Simulation summary

Calculations on cubic K2LiAlH6 with SevenNet-0+D3(BJ) (machine-learned potential) yield a VRH shear modulus G of 22.70 GPa, a Young's modulus (Voigt–Reuss–Hill average) of 56.60 GPa, a c11 of 58.49 GPa, a c12 of 26.65 GPa, a c44 of 28.78 GPa and a Poisson's ratio (Hill) of 0.247.

With rVV10, we obtain for PH4Br [P4/nmm] an orientationally averaged effective hole mass (harmonic average) of 1.902 m_e.

With MS0, we obtain for Pt2 Rh1 Ta3 [P4/mmm] a mean atomic volume of 15.6 Å³/atom.

With GGA-PBEsol, we obtain for ordered Hf0.5Ti0.5Ge2 [C2/m] a lattice constant a of 9.573 Å, a b of 3.143 Å, a c of 7.133 Å, a theoretical density of 8.614 g/cc, a mean NN distance of 2.761 Å and an interaxial angle β in the conventional cell of 111.8 degrees.

With SG4, we obtain for the (010) surface of Pd5Au2Zn2 [C2/m] (6.0 Å film) a mean density of states in a window of roughly ±0.2 eV centred on EF of 0.627 states/eV per atom.

Calculations on a neutral Mn antisite on the Ru site (Mn_Ru) in Ga1 Mn1 Ru1 Ta1 [F-43m] (32-atom cell, chemical potentials of the pure elements) with GGA-PBEsol yield a formation enthalpy of 0.41 eV.

Calculations on Mn substituting for Ru (site 3 of 3) in Ru5NiAl6 [P4/mmm] (1 in 20) with GGA-PBEsol yield a mean density of states in a window of roughly ±0.4 eV centred on EF of 0.614 states/eV per atom, a spin polarization P close to the Fermi level of -4.04 %, a M_tot per cell of 3.123 Bohr magnetons and a highest spin moment of any atom of 2.767 Bohr magnetons.

With PBEsol+SOC, we obtain for a (10-10) slab of Al1 Ce1 Cu1 [P-62m] (film thickness 5.9 Å) a net magnetization of 0.28 Bohr magnetons per atom.

Calculations on a (100) slab of ordered Cd0.5Zn0.5O [Pna21] (film thickness 11.8 Å) with r2SCAN+rVV10 yield a calculated Eg of 0.68 eV.

Calculations on a (100) slab of Sr5 Zn2 [C2/c] (film thickness 9.1 Å) with r²SCAN yield a mean density of states in a window of roughly ±0.2 eV centred on EF of 1.210 states/eV per atom.

With r²SCAN, we obtain for a neutral Cu vacancy in Ba2AuCu [Pmc21] (32-atom cell, from the pure elements) a formation enthalpy of 0.07 eV.

Calculations on Co4 Ge4 Hf3 [Immm] with HISS yield a mean density of states in a window of roughly ±0.4 eV centred on EF of 0.322 states/eV per atom.

Calculations on a slab model of the (001) surface of Co1 Ti2 (around 10 Å thick, {100} surface in the parent cubic setting, substitutional V on the outermost Ti sites) with HSE12s yield a work function Φ of 4.02 eV.

With r2SCAN+rVV10, we obtain for a (11-20) slab of C3 Si2 Ti1 [P3m1] (film thickness 7.8 Å) an electron affinity of 3.96 eV.

Calculations on Bi1 S7 Ta4 [C2/m] (dopants on nearby sites) with r2SCAN+D3(BJ) yield a mean density of states in a window of roughly ±0.4 eV centred on EF of 0.476 states/eV per atom.

With r2SCAN+rVV10, we obtain for a (10-10) slab of Ni1 O3 Sr1 [P63mc] (film thickness 4.6 Å) an E_surf of 0.91 J/m^2.

Calculations on a (100) slab of Ge2 Mg1 Sr1 Zn1 [I-4m2] (film thickness 6.6 Å) with AM05 (remark: doubtful: it includes the strain energy of another functional's geometry) yield an E_surf of 1.02 J/m^2.

Calculations on a (11-20) slab of Cu3 Pt1 [R-3m] (film thickness 5.3 Å) with GGA-PBEsol (remark: doubtful: the k-mesh, or the interpolation on it, may be too coarse) yield a mean density of states in a window of roughly ±0.2 eV centred on EF of 0.385 states/eV per atom.

With HSE, we obtain for a (100) slab of Mo4 Ta4 W3 [C2/m] (film thickness 14.3 Å) a calculated Eg of 0.00 eV.

Calculations on Sn2Ge3STe4 [Cm] with r²SCAN yield a lattice constant a of 7.732 Å, a b of 20.84 Å and a c of 4.562 Å.

With GGA-PBEsol, we obtain for a (11-20) slab of ordered AlP0.2Sb0.8 [R3m] (film thickness 6.4 Å) an E_vac − E_VBM of 5.06 eV.

With TM, we obtain for a neutral vacancy on the vanadium sublattice (v_V) (site 2 of 3) in Mo2 N6 V3 Zr1 [P3m1] (48-atom cell, chemical potentials of the pure elements) (remark: doubtful: it includes the strain energy of another functional's geometry) a formation enthalpy of 3.43 eV.

Calculations on O-site P (P_O) in Ca1 Ir1 O6 Sr3 [R-3c] (1 out of 24) with evGW@r2SCAN yield a calculated largest energy gap near the Fermi level of 2.441 eV and a calculated highest occupied to lowest unoccupied eigenvalue gap of 1.059 eV.

With MACE-MPA-0+D3(BJ) (machine-learned potential), we obtain for CdO [Pm-3n] a ΔEf of -1.06 eV atom⁻¹. In the lab, CdO (monteponite, Fm-3m) shows a formation enthalpy of -61.7 kcal/mol, or -1.34 eV/atom (298 K).